{"formula": "C9H8MnO8", "sg": "P-1, no. 2", "xc": "r2SCAN+rVV10", "shear modulus μ [GPa]": 16.3, "Young's modulus [GPa]": 42.6, "negative ratio of transverse to axial strain": 0.30, "ρ_calc [g/cm^3]": 2.11, "incompressibility K [GPa]": 32.5, "elastic anisotropy index Aᵁ": 2.4}